First-principles data

1. bare TiN(100) versus amorphous SiO2 with 4.1 OH per nm², initial uptake of bis(cyclopentadienyl)ruthenium after the inhibitor 3-hexyne (100 Pa; a full layer wherever it stays), precursor at 10 Pa: transition-state theory on rev-vdW-DF2//r2SCAN+rVV10 (no better than guessing on published processes) (remark: this method missed its lab check on sticking probabilities; first steps on ideal surfaces, not a film's selectivity; one patch of a glass that a learned potential made; the slab has a lower form; this approach missed its lab check on selectivity; uptake on TiN(100) is rough) decades of uptake selectivity, TiN(100) over SiO2, at 350 °C -10.7